With r2SCAN with semicore states, we obtain for an O atom (bonded to 2 Ga and 1 Zn at 1.83 to 1.88 Å) in InGaZnO<sub>4</sub> in the amorphous state (quenched structure 2, no defects) (remark: such values missed their lab check; a learned potential made the glass) an electric quadrupole coupling constant C_Q of the O-17 nucleus of 5.17 MHz.